1. LiNiIrF₆ (P4₂nm, tetragonal): r²SCAN+U net spin moment 0.00 μB per atom